Simulation summary

r²SCAN run on PdAg2 (I4/mmm) finished: states at the Fermi level per eV per atom of its element (Pd 4d) = 0.44, states at the Fermi level per eV per atom of its element (Ag 4d) = 0.052